We ran r²SCAN+U on CsCuCoF6 [C2/c] and found that its mass density is 4.47 g/cm^3 and its formation energy with respect to competing phases is -3 meV/atom. When Na4RuO4 [I4/m] is calculated with r²SCAN, the mass density is 3.48 g/cm^3 and the cohesion energy is 3.79 eV atom⁻¹. When LiMnTe2 [P-3m1] is calculated with r²SCAN, the mass density is 5.48 g/cm^3, the formation energy with respect to competing phases is 36 meV/atom, the cohesion energy is 3.05 eV atom⁻¹ and the DOS at the Fermi level is 0.40 per eV per atom. We ran r²SCAN on K2TiSi3O9 [P6_3/m] and found that its mass density is 2.98 g/cm^3, its formation energy with respect to competing phases is -19 meV/atom and its cohesion energy is 6.01 eV atom⁻¹. When ScB3S6 [P-6c2] is calculated with r²SCAN+rVV10, the mass density is 2.00 g/cm^3, the formation energy with respect to competing phases is 62 meV/atom and the cohesion energy is 5.01 eV atom⁻¹. We ran r²SCAN on Fe3C [R-3c] and found that its mass density is 7.33 g/cm^3, its formation energy with respect to competing phases is 157 meV/atom, its cohesion energy is 5.25 eV atom⁻¹ and its DOS at the Fermi level is 0.47 per eV per atom. In the lab, Fe3C (Pnma) shows a density of 7694 kg/m³ (298 K). We ran optB86b-vdW on K3NaBi2 [P-3m1] and found that its mass density is 3.60 g/cm^3, its formation energy with respect to competing phases is 267 meV/atom and its DOS at the Fermi level is 0.46 per eV per atom. We ran r²SCAN on Ca3LaGaSb4 [Cc] and found that its mass density is 4.79 g/cm^3, its formation energy with respect to competing phases is 16 meV/atom and its cohesion energy is 3.67 eV atom⁻¹.